First-principles data

Within PBEsol, ZnCu2SiS2Se2 in Fmm2 (remark: without LO-TO splitting) is found to have a top zone-centre optical mode of 452 cm⁻¹. Within PET-OMat-S (machine-learned potential), Sr2AuIn3 in Cm is found to have an average volume per atom of 28.9 Å3/atom. Within PBEsol+D3(BJ), Ag3K3Sb2 in R-3m is found to have a calculated E_gap of 1.16 eV. Within WC, AgPdSrBa in F-43m (remark: without LO-TO splitting) is found to have a top zone-centre optical mode of 120 cm⁻¹. Within PBEsol, NiCo4 in Immm (-1.2% biaxial strain in the (100) plane) is found to have a lowest q = 0 optical phonon frequency ν_opt (minus sign if imaginary) of 126.6 cm⁻¹. HgBa2O2Br2 in C2/m was studied in LDA (remark: doubtful: it includes the strain energy of another functional's geometry), where its E_form equals -2.26 eV per atom. Within PBEsol, RuMo3C2N2 in P-3m1 is found to have a calculated E_gap of 0.00 eV. AuTi2B2 in Cmmm was studied in LDA, where its calculated E_gap equals 0.00 eV. NiNaO2 in P21/c was studied in GAM, where its net spin moment equals 0.25 Bohr magnetons per atom. Within r²SCAN, RhPtAl2 in P4/mmm is found to have a B_0 of 211 GPa. Within PBEsol, Au2CaBaP2 in P-3m1 is found to have an E_form of -0.93 eV per atom. Within r²SCAN, NaIn2GaI4 in P2/m (+1.5% uniaxial strain along [001], other dimensions held) (remark: without LO-TO splitting) is found to have a top zone-centre optical mode of 123 cm⁻¹.